Q: What does r²SCAN shifted to the HSE06 gap give for HoILi2O6 (space group R-3) (remark: 4f levels left out)?
A: The onset of direct absorption at 1 per μm is 5.21 eV, the computed onset above band gap is 0.29 eV, the onset of direct absorption at 10 per μm is 5.79 eV, the direct absorption at 589 nm is 0.00 per μm and the efficiency of an ideal solar cell 0.5 μm thick by direct absorption is 0.0 %.